Calculated properties

Ni(CH₂CHCH₂)₂ + PH₃ → Ni(CH₂CHCH₂)(PH₂) + CH₃CHCH₂ (gas-phase protonolysis) / CCSD(T)//ωB97X-D3(BJ) (remark: the same calculation in ωB97M-V missed its lab check on transition metals' reaction enthalpies; a large T1 diagnostic) / reaction enthalpy at 298 K 78.2 kJ/mol
4H-SiC(0001̄):H (one H per top C atom) following adsorption of 4.1 H per square nanometre, removal of one surface atom as SiH(g), A = 0.98 nm² per surface cell / rev-vdW-DF2//r2SCAN+rVV10 (remark: not checked against measurements; a rebuilt layer, which a real surface needn't reach; an upper bound; on the hexagonally stacked one of this polytype's two terraces) / removal energy (at the easiest site found, with any ligands taken from the surface) 9.09 eV
amorphous In-Ga-Zn oxide (In:Ga:Zn = 2:1:2), Ga atom (bonded to 4 O; 3.52 Å from the defect) at interstitial H (charge -1; as H on metal; nearest metals Ga at 1.7 Å, In at 1.8 Å, Zn at 3.0 Å, In at 3.0 Å and Zn at 3.1 Å) / HSE06 on r2SCAN geometries (remark: such values missed their lab check; a learned potential made the glass; usually not the lowest form at this charge; includes a lasting rearrangement of the glass) / quadrupole coupling C_Q of ⁷¹Ga -13.7 MHz
O vacancy near the interface of SiO₂ on the polar faces of Al₀.₂₅Ga₀.₇₅N, 3.6 Å deep in a-SiO₂ beyond interface no. 1 (metal-polar Al₀.₂₅Ga₀.₇₅N(0001)), site bound to 2 Si / TASK (remark: one site in one model; the same calculation in HSE06 missed its lab check) / transition level above valence band of Al0.25Ga0.75N (+2/+1) 2.15 eV / transition level above valence band of Al0.25Ga0.75N (+1/0) 2.27 eV
amorphous GeSe2, one triplet O2 molecule, at one cell's lowest site, centred 3.61 Å from the nearest atom of the undisturbed glass, closest contact O to Se 3.49 Å / r2SCAN+rVV10 (remark: not checked against measurements; a learned potential made the glass; the search can miss sites where the gas takes an electron or reacts) / solution energy (from the free gas, negative if bound) -0.26 eV / zero-point correction to the solution energy 0.01 eV
Cl-terminated Ge(001)-(2×1) except at the reaction site, reaction SiH3CH3(g) → SiH3* + CH3* (dissociative adsorption) at the two atoms of one dimer (bare Ge and bare Ge), lateral cell area of 2.56 nm² / RPBE//r2SCAN+rVV10 (remark: not checked against measurements) / adsorption energy before reaction (negative if bound) 0.02 eV / reaction energy (from the separated reactants to the product) -0.76 eV
amorphous ternary oxide containing indium and zinc in a mole ratio of 2 to 1, In atom (neighbours O at 2.05, 2.14, 2.15 and 2.22 Å; nearest metal Zn at 2.91 Å; 2.17 Å from the defect) with the most spin in its sphere at an O vacancy with one H 3.1 Å away (charge 0; as H on metal; the missing O was bonded to 3 In and 1 Zn; the metals nearest to the vacant site are In at 1.8 Å, In at 2.2 Å, In at 2.2 Å, In at 3.4 Å and In at 3.5 Å) / LAK on r2SCAN geometries (remark: not checked against measurements; a learned potential made the glass; the structure isn't a minimum in HSE06; the isotropic part lacks core polarization; this form is never the stable one in HSE06) / isotropic ¹¹⁵In hyperfine coupling 935 MHz / principal ¹¹⁵In hyperfine value (smallest in size) 856 MHz / principal ¹¹⁵In hyperfine value (middle in size) 857 MHz / principal ¹¹⁵In hyperfine value (largest in size) 1092 MHz
orthorhombic PdSi (palladium monosilicide) (space group Pnma, no. 62), freestanding 0.52-nm-thick (010)-oriented thin film, 3-monolayer film, J ∥ [001], 300 K / PBEsol + non-self-consistent spin-orbit coupling on rescaled r2SCAN geometries (remark: not checked against measurements) / ballistic conductance per width 3.39 G₀/nm / ballistic conductance per cross-sectional area 0.510 ×10¹⁵ S/m² / ratio to the bulk's ballistic conductance per area 1.10 / ratio to the bulk's conductivity (at the same constant relaxation time) 0.746
monoclinic InGaZnO₄ (IGZO) (space group P2/m, no. 10), complex formed by a substitutional N impurity at the O site and a substitutional N impurity at the O site, Ga and Zn ordered in rows, charge +1, spin 1/2, on the O site with 2 Ga and 2 Zn at a mean 1.99 Å and the O site with 2 Ga and 2 Zn at a mean 1.99 Å, about C2h symmetry, nucleus: O with 2 Ga at 1.88 to 2.16 Å and 2 Zn at 1.97 to 1.99 Å, 3.32 Å from the atom with the most spin, mean of 4 alike / DD-PBE0 on HSE06 geometries / isotropic ¹⁷O hyperfine coupling a -2.82 MHz / axial ¹⁷O hyperfine coupling b (A∥ = a + 2b) -1.52 MHz / net spin on the atom (in its Voronoi cell) 0.008 electrons
amorphous ternary oxide containing indium and gallium in a mole ratio of 2 to 1, In atom (bonded to 6 O; 3.40 Å from the defect) at an O vacancy holding one H (charge -1; as H on metal; the missing O was bonded to 2 In and 1 Ga; nearest metals In at 1.9 Å, In at 2.0 Å, Ga at 2.8 Å, In at 3.4 Å and In at 3.4 Å) / LAK on r2SCAN geometries (remark: such values missed their lab check, which had only other elements; a learned potential made the glass; it may ionize in a larger cell; metals trap two of the electrons, and in HSE06 such forms are almost never as stable as charge +1; includes a lasting rearrangement of the glass; the sign means little, as η is near 1) / quadrupole coupling C_Q of ¹¹⁵In -299 MHz
ordered Hf₀.₅Zr₀.₅O₂ (space group P2₁, no. 4), interstitial Pt, chemically ordered alloy / DFT-HSE06 / distance from the Pt atom to its nearest neighbour, O (charge +4) 1.96 Å / distance from the Pt atom to its nearest neighbour, O (charge +2) 1.95 Å / distance from the Pt atom to its nearest neighbour, O (charge 0) 2.01 Å
tetragonal Ti₂CN (space group I4₁/amd, no. 141), vacancy-mediated migration of Pd, atomically ordered alloy, impurity substituting for titanium and paired with a vacant titanium site / DFT-r2SCAN (remark: this method missed its lab check; diffusion in real samples may be far faster) / activation energy of diffusion with equilibrium vacancies (against bulk Ti) 9.11 eV